Computed values

compound, functional, remark, result
"amorphous Al2O3 covered by largely disordered Pb3Cd, with 2 interfacial O atoms per nm²", r2SCAN, a learned potential made the glass, vacuum work function of the electrode cleaved from the insulator 4.659 eV; work of separation W_sep without relaxation 1.932 J/m^2
cubic YMg(100)/tetragonal Sn(100) junction, r²SCAN+rVV10, -, interfacial work of separation 2.34 J/m^2; shortest interatomic distance across the interface 2.97 Å; contact potential V_c -1.04 eV
P21/c ZrO2(11-1) on Fm-3m K2PdCl6(100), r²SCAN+rVV10 with HSE06 band edges, -, valence band discontinuity ΔE_v (positive if higher in ZrO2) 0.82 eV; conduction band discontinuity ΔE_c (positive if higher in ZrO2) 3.88 eV
R-3m NiCl2(0001) on Cmcm BaZnOS(110), r²SCAN+rVV10 with HSE06 band edges, -, valence band discontinuity ΔE_v (positive if higher in NiCl2) -2.72 eV; conduction band discontinuity ΔE_c (positive if higher in NiCl2) -1.87 eV